Computed values

At the transition-state theory on rev-vdW-DF2//r2SCAN+rVV10 (no better than guessing on published processes) level, the initial uptake of SiHCl3 with no inhibitor on Si(110), with one H on each top Si atom versus amorphous SiO2 with 4.1 OH per nm² (at 10 Pa precursor) (remark: this method missed its lab check on sticking probabilities; first steps on ideal surfaces, not a film's selectivity; one patch of a glass that a learned potential made; the limits are for a further step that takes 1 s or no time; the slab has a lower form; this approach missed its lab check on selectivity) shows a lower limit of log10 of the uptake rate on H-terminated Si(110) over that on SiO2 (400 °C) of -12.3, a lower limit of log10 of the uptake rate on H-terminated Si(110) over that on SiO2 (500 °C) of -10.5, a lower limit of log10 of the uptake rate on H-terminated Si(110) over that on SiO2 (600 °C) of -9.1, a upper limit of log10 of the uptake rate on H-terminated Si(110) over that on SiO2 (400 °C) of -8.0, a upper limit of log10 of the uptake rate on H-terminated Si(110) over that on SiO2 (500 °C) of -6.7 and a upper limit of log10 of the uptake rate on H-terminated Si(110) over that on SiO2 (600 °C) of -5.7.